DFT results

DFT (r2SCAN) predicts that Cl replacing Al in PtAl (P2₁3) (remark: not checked against measurements) has a ΔE_f relative to the most stable Cl site (Pt-rich limit set by E_f = 0 for a native defect) of 0.00 eV, a ΔE_f relative to the most stable Cl site (Al-rich limit set by E_f = 0 for a native defect) of 2.99 eV and a ΔE_f relative to the most stable Cl site (midpoint chemical potentials) of 1.02 eV.